Simulation summary

[HSE06 hybrid DFT] monoclinic hafnium dioxide, nearest-neighbor Y(Hf)–Y(Hf) pair, charge -1, spin 1/2, about C1 symmetry, nucleus: Hf with 7 O at 2.04 to 2.26 Å, 3.89 Å from the atom with the most spin (remark: a lower, rearranged state exists; the isotropic part lacks core polarization): principal ¹⁷⁷Hf hyperfine value (smallest in size) = -2.78 MHz, principal ¹⁷⁷Hf hyperfine value (middle in size) = -2.85 MHz, principal ¹⁷⁷Hf hyperfine value (largest in size) = -2.98 MHz